{"compound": "amorphous indium gallium zinc oxide with an atomic ratio of In:Ga:Zn = 1:1:4", "system": "Zn atom (bonded to 4 O; 3.37 Å from the defect) at an O vacancy (charge +2; the missing O was bonded to 2 In and 2 Zn; nearest metals Zn at 2.2 Å, Zn at 2.2 Å, Ga at 2.7 Å, In at 2.8 Å and In at 2.9 Å)", "method": "HSE06 on r2SCAN geometries", "remark": "such values missed their lab check; a learned potential made the glass", "⁶⁷Zn quadrupole coupling C_Q (eQV_zz/h) [MHz]": 37.3}
{"compound": "V_O–H complex near the a-SiO2/1L-MoS2 interface", "system": "in the amorphous SiO2, 1.8 Å away from interface 1", "method": "HISS", "remark": "one site in one model; one charge is only metastable; the passivant doesn't stay bonded at the defect; includes a wider rearrangement of the stack; an unsure charge correction; the same calculation in HSE06 missed its lab check", "Et − EV (+3/+1, ML MoS2) [eV]": -0.76}
{"compound": "clean CoSi2(111) surface with Si–Co–Si trilayer termination", "system": "I atom (in I2Si; bonded to Si, and to Co of the surface) of reacted SiI4 (split into I2Si (on Co and Si) and 2 × I (on Co and Si)), 0.91 nm⁻² coverage", "method": "PBEsol ΔSCF on r2SCAN+rVV10 geometries", "remark": "not checked against measurements; other products may be lower", "I 3d5/2 binding energy shift relative to I bonded to Si in gas-phase SiI4 (work function of the adsorbate-free surface added) [eV]": -1.25}
{"compound": "amorphous HfO2 on an amorphous InGa3Zn2O8 substrate", "system": "O atom (bonded to 1 Ga at 1.82 Å and 2 Zn at 1.84 to 1.93 Å; 4.4 Å from the defect's centre; 1.3 Å into the amorphous InGa3Zn2O8 from the interface) at an O vacancy with added N (charge -1; 1.0 Å into the amorphous HfO2 from the interface) in a stack", "method": "HSE06 ΔSCF", "remark": "atoms' shifts narrowly missed their lab check; one small model of the interface", "core-level shift (CLS) of O 1s from its mean binding energy inside the pristine (defect-free) amorphous InGa3Zn2O8 [eV]": -1.20}
{"compound": "wurtzite ZnO(0001) thin film sandwiched between IrAl(110) electrodes under short-circuit conditions", "system": "8 cation planes thick, CsCl-type IrAl strained to fit the film, abrupt single-domain model, at the interface that the polarization points away from", "method": "r2SCAN+rVV10", "remark": "not checked against measurements; the electrode is strained by up to 6.5%; an electrode reconstructed", "interfacial Zn–Ir contact density (Zn in the film, Ir in the electrode) [per nm²]": 4.4, "smallest interatomic separation between film-side Zn and electrode-side Ir [Å]": 3.02, "avg. contact length, film Zn to electrode Ir [Å]": 3.02}
{"compound": "bare (100)-oriented germanium surface with asymmetric dimers in a primitive (2×2) pattern", "system": "N atom (in C6H18HfN3; bonded to 2 C and Hf) of the adsorbed product of the step Hf(NMe2)3* → Hf(NMe2)2* + NMe2* (earlier: Hf(NMe2)4 dissociates at its bond to NMe2), 0.78 nm⁻² coverage", "method": "r2SCAN ΔSCF on r2SCAN+rVV10 geometries", "remark": "its lab check passed, but had no case like this; the product may have lower forms; less sure, as electrons probably drifted into a level that the hole pulls down", "BE(N 1s) relative to E_vac of the surface prior to adsorption (single-line experimental calibration) [eV]": 403.49}
{"compound": "monoclinic-phase HfO2(010) capacitor with W(110) electrodes and 5.6 excess O atoms per nm²", "system": "O vacancy (1.9 Å into the monoclinic HfO2(010) from the electrode's outer plane; nearest its centre are Hf at 2.0 Å, Hf at 2.0 Å and W at 2.0 Å) in a stack", "method": "PBEsol on r2SCAN geometries", "remark": "atoms' shifts narrowly missed their lab check; one small model of the interface", "defect-induced ΔEB(W 4f) (initial state, averaged over 2 atoms 3.5 Å from the defect center) [eV]": 0.01, "initial-state contribution to the defect-induced Hf 4f binding-energy shift of an atom 3.7 Å from the defect's center [eV]": 0.02}
{"compound": "h-BN", "space_group": "P63/mmc", "system": "C on B's site next to a vacancy of N, at the measured lattice, charge +1, Cs symmetry", "method": "RPBE", "average C–N bond length over 2 bonds to the defect C [Å]": 1.340}
{"compound": "single Zn adatom on Si(100)-(2×1), with one OH and one H on each dimer, and every OH on the same side of the row", "method": "transition-state theory on rev-vdW-DF2 with r2SCAN+rVV10's prefactor", "remark": "the same calculation in r2SCAN+rVV10 missed its lab check on barriers; the adatom is only metastable, as it can react with the surface; the search for paths was incomplete; a lower route may have been missed; the saddle is unconfirmed; only a scale, as the barrier is under 3 kT", "hopping rate per path in the easiest direction at 400 °C [s⁻¹]": 8.5e+11}
{"compound": "the reaction MoOCl4* → MoCl4* + O* on Mo(321) precovered with 7.2 Cl per nm²", "system": "1.11 nm² cell", "method": "r2SCAN+rVV10//rev-vdW-DF2", "remark": "the same calculation in rev-vdW-DF2 missed its lab check on clean surfaces' barriers; the layer rearranges into a higher form than its reference, and a lower one may exist; any barrier to entering the layer is left out; further bonds break past the saddle", "apparent activation barrier, referenced to the gas-phase reactant [eV]": -3.41}
{"compound": "α-Al2O3", "space_group": "R-3c", "system": "Ca on Al's site next to Zr on Al's site, charge -1, spin 1/2, about C3 symmetry, nucleus: O with 2 Al at 1.81 to 1.82 Å, 1 Zr at 2.14 Å and 1 Ca at 2.29 Å, 2.14 Å from the atom with the most spin, mean of 3 alike", "method": "r2SCAN on HSE06 geometries", "e²qQ/h for ¹⁷O [MHz]": -3.41, "∫(ρ↑ − ρ↓) dV over the atom's Voronoi cell [electrons]": 0.034}
{"compound": "an O vacancy in amorphous Sn-Zn oxide (Sn:Zn = 2:1)", "system": "mean over sites, Fermi level at the conduction band minimum, against ½O2", "method": "HSE", "remark": "a learned potential made the glass; not checked against measurements", "energy of formation for charge state +2 [eV]": 2.38}
{"compound": "gaseous P(OMe)3", "system": "name: trimethoxyphosphine", "method": "binary-encounter-Bethe (BEB) theory on Hartree-Fock orbitals with an ωB97M-V threshold", "remark": "this method missed its lab check", "total electron-impact ionization cross section at the peak [Å²]": 15.2}
{"compound": "GaAs (F-43m) at 6.25% Sn occupancy of the As site (1.4×10²¹ Sn atoms per cm³)", "system": "non-SOC calculation, ordered array of neutral impurities, host at its undoped r2SCAN lattice constants", "method": "LAK on r2SCAN geometries", "remark": "not checked against measurements", "distance of EF below the VB edge (undoped host, equal number of holes, jellium countercharge) [eV]": 0.340}
{"compound": "zincblende GaN with 4.17% of the anion sites occupied by P", "system": "relaxed lattice, Ga48P2N46 simulation cell", "method": "r2SCAN+rVV10", "volume per cation [Å3]": 23.21}
{"compound": "reaction HMe-amd* → Me-amd* + H* on Al/Cu-terminated θ-CuAl2(101)", "system": "HMe-amd: N,N'-dimethylacetamidine, Me-amd: N,N'-dimethylacetamidinate", "method": "rev-vdW-DF2", "remark": "this method missed its lab check", "activation energy (Ea) relative to the adsorbed reactant state [eV]": 0.73, "apparent activation barrier, referenced to the gas-phase reactant [eV]": -0.76}
{"compound": "4H-SiC", "space_group": "P6_3mc, #186", "system": "(Cl_C + Sc_Si) complex, 4H polytype, charge 0, on the C site with 4 Si at 1.89 Å and the Si site with 4 C at 1.88 to 1.89 Å, atom: Cl with 3 Si at 2.23 to 2.65 Å and 1 Sc at 2.47 Å, part of the defect", "method": "PBEsol ΔSCF on r2SCAN geometries", "remark": "such values missed their lab check, which had only other elements", "ΔEB(Cl 2p) relative to Cl_C (q = +3) [eV]": -1.80}
{"compound": "hafnon (HfSiO4)", "system": "(P_Si + H_i) complex, charge 0, atom: Hf with 8 O at 2.10 to 2.29 Å, 3.1 Å from the defect", "method": "PBEsol ΔSCF on r2SCAN geometries", "remark": "such values missed their lab check, which had only other elements; the frozen core may make Hf's shifts 10 to 20% too large", "change in hafnium 4f binding energy from its perfect-crystal value [eV]": -0.26}
{"compound": "monoclinic HfO2", "space_group": "P21/c", "system": "Mg on Hf's site next to W on Hf's site, charge +1, spin 1/2, about C1 symmetry, nucleus: Hf with 7 O at 2.04 to 2.24 Å, 2.24 Å from the atom with the most spin", "method": "r2SCAN on HSE06 geometries", "remark": "this charge is never the stable one; the isotropic part lacks core polarization", "isotropic hyperfine coupling constant of ¹⁷⁷Hf [MHz]": -14.7, "¹⁷⁷Hf anisotropic hyperfine parameter b (A∥ = a + 2b) [MHz]": -0.61}
{"compound": "dissociation of adsorbed SiHBr3 into adsorbed SiHBr2 and Br on W(110)", "method": "r2SCAN+rVV10//rev-vdW-DF2", "remark": "the same calculation in rev-vdW-DF2 missed its lab check; it probably has a faster way to split", "activation energy (Ea) relative to the adsorbed reactant state [eV]": 0.10, "apparent activation barrier, referenced to the gas-phase reactant [eV]": -0.95}
{"compound": "gas-phase reaction GeCl3F + HF → GeCl2F2 + HCl", "method": "CCSD(T)//ωB97X-D3(BJ)", "ΔHr(T = 298 K) [kJ/mol]": 3.5}
{"compound": "bare tetragonal SrTiO3(001), TiO2-ended", "system": "ordered monolayer of the sulfonic acid C18H38O3S (R-SO3H → RSO3* + H*, R = octadecyl, H* on a surface anion)", "method": "BEEF-vdW on rev-vdW-DF2 geometries", "remark": "this kind of calculation missed its lab check", "energetically most favorable coverage on a per-molecule basis (out of 2.2, 3.3 and 4.95) [molecules/nm²]": 3.30}
{"compound": "interstitial O near the interface of HfO2/SiO2 on Si(110)", "system": "4.0 Å into the amorphous HfO2 from interface 3, the second interface of SiO2 with HfO2, bonded to 2 Hf + 1 O at charge 0, bonded to 3 Hf at charge -2", "method": "HSE", "remark": "one site in one model; the defect moves or rebonds away from this site; its depth differs with its charge", "total spin moment in charge state -2 [μ_B]": 0.00, "length of the shortest bond formed by the O atom, with Hf, charge state -2 [Å]": 2.030, "q_IAO(O), charge state -2 [e]": -0.80}
{"compound": "reaction SiH3Cl* → SiH3* + Cl* on Si-terminated IrSi(011) (axes b < a < c) precovered with 4.4 PF3 per nm²", "system": "cell cross-section 1.57 nm^2", "method": "harmonic transition-state theory on RPBE//rev-vdW-DF2", "remark": "an adsorbed state may be short-lived; only an estimate, as no saddle converged", "log10(k_rev/s⁻¹) at 300 °C, per site at unit coverages": 1.9}
{"compound": "one Pt adatom at the triangular-microfaceted B step of the Ag(111) surface", "method": "r2SCAN+rVV10", "remark": "the adatom is metastable, as it's lower once it enters or rearranges the surface", "nearest-neighbor Ag distance at the step foot [Å]": 2.63, "Bader charge at the step's foot [e]": -0.49, "unsigned Hirshfeld atomic spin moment at the foot of the step [μ_B]": 0.00}
{"compound": "Si-O bond cleavage in SiF3-OH by H2PO4⁻ in aqueous solution", "system": "explicit solvation by 3 further H2O, 1 mol dm⁻³ etchant, by an associative mechanism", "method": "ωB97M-V/C-PCM//B3LYP-D4", "remark": "this method missed its lab check; the change with temperature is unreliable", "log₁₀(k_TST/s⁻¹) per bond (80 °C, [etchant] = 1 M)": 6.7, "log₁₀(k_TST/s⁻¹) per bond (160 °C, [etchant] = 1 M)": 7.9}
{"compound": "interstitial Ni in amorphous Ni50Ta50", "system": "initially placed in the largest voids and relaxed, averaged over sites", "method": "r²SCAN", "remark": "a learned potential made the glass", "QB(Ni), relaxed site [e]": -0.80, "Bader volume of Ni at rest [Å3]": 12.9, "magnetic moment of Ni at rest [μ_B]": 0, "equilibrium distance between Ni and the closest atom [Å]": 2.33}
{"compound": "Al2MgO4 spinel", "system": "K_i", "method": "r²SCAN", "Bader charge on K for defect charge state q = +1 [e]": 0.71}
{"compound": "monoclinic Ga2O3", "system": "Se_O, O site type: 3 × Ga at mean 1.91 Å, spin polarization 1 μB at q = +1 and 0 μB at q = 0", "method": "DD-r2SCAN", "remark": "one charge is never the lowest (negative U); the host also self-traps holes; from an extrapolated curve; such barriers missed their lab check, and real ones can be far lower", "classical thermal barrier for hole capture from the 1D configuration-coordinate model, starting charge state 0 [eV]": 0.39}
{"compound": "an extra Li atom in amorphous Ru50Ti50", "system": "relaxed from the largest voids, mean over sites", "method": "r²SCAN", "remark": "a learned potential made the glass", "atoms-in-molecules (AIM) charge on Li at the saddle of the easiest diffusion jump [e]": 0.80, "atoms-in-molecules (AIM) volume of Li at the saddle of the easiest diffusion jump [Å3]": 3.0, "magnetic moment of Li at the saddle point of the lowest-barrier hop [μ_B]": 0, "distance from Li to its nearest atom at the easiest hop's saddle [Å]": 2.37}
{"compound": "additional O atom in a-Ni50Ta50", "system": "averaged over cells, most stable site half occupied in equilibrium with ideal triplet O2 gas", "method": "r²SCAN", "remark": "not checked against measurements; the glass itself settled at a site, which makes this unsure; a most stable site has a host atom moved to another place, and a lower one may have been missed; a learned potential made the glass", "log10 gas pressure (bar, 25 °C)": -125.7, "log10 gas pressure (bar, 100 °C)": -98.5, "log10 gas pressure (bar, 400 °C)": -50.5}
{"compound": "a Si vacancy with added 3 H near the interface of pseudomorphic Si0.5Ge0.5 on Si(001)", "system": "3.4 Å into the Si from interface 1", "method": "r²SCAN", "remark": "one site in one model; one charge is only metastable; the same calculation in HSE06 missed its lab check", "defect transition level (+1/0) above EV of Si0.5Ge0.5 [eV]": -0.41}